theta-dinickel silicide by DFT-r2SCAN => energy of formation -0.49 eV per atom [expt.: Ni2Si (anti-PbCl2 type, low-temperature form, Pnma): formation enthalpy = -132 kJ/mol (298 K)]
RuPt2Te6 (C2/m) by vdW-DF-C09 => energy of formation -0.17 eV per atom
GeIn2Sb2Te7 (P3m1, no. 156) by DFT-r2SCAN (remark: doubtful: it includes the strain energy of another functional's geometry) => energy of formation -0.21 eV per atom
Mn3PdN (P-4m2, no. 115) by DFT-PBEsol (remark: doubtful: it includes the strain energy of another functional's geometry) => energy of formation -0.34 eV per atom
Au3Cl2Br (Immm, no. 71) by PET-OMat-S (machine-learned potential) => energy of formation 0.04 eV per atom
Sc2TiAlO6 (P4/mmm, no. 123) by DFT-r2SCAN => energy of formation -3.08 eV per atom
TiSi2O6 (C2, no. 5) by DFT-r2SCAN (remark: doubtful: it includes the strain energy of another functional's geometry) => energy of formation -3.09 eV per atom
Co2PdNi (Cmmm, no. 65) by DFT-PBE (remark: doubtful: it includes the strain energy of another functional's geometry) => energy of formation 0.10 eV per atom
Ta3MoO6 (R3) by DFT (LDA) (remark: doubtful: it includes the strain energy of another functional's geometry) => energy of formation -2.48 eV per atom
Ni3Pd (Fm-3m) by DFT-PBE => energy of formation 0.13 eV per atom
ThIn4C4 (I4/m) by DFT-PBEsol => energy of formation 0.72 eV per atom
HfWCSi (R3m, no. 160) by DFT-PBEsol => energy of formation -0.36 eV per atom
Y3Ti3Al2C2 (P4mm) by PET-OMat-S (machine-learned potential) => energy of formation -0.37 eV per atom
stannic sulfide (SnS2) (Fd-3m, no. 227) by PBE+D3(BJ) => energy of formation -0.53 eV per atom [expt.: SnS2 (berndtite, P-3m1): formation enthalpy = -36.7 kcal/mol]
GdB3C3 (R3m) by DFT-PBEsol => energy of formation -0.12 eV per atom
In3Ag5O4 (Pm, no. 6) by DFT-PBEsol => energy of formation -0.39 eV per atom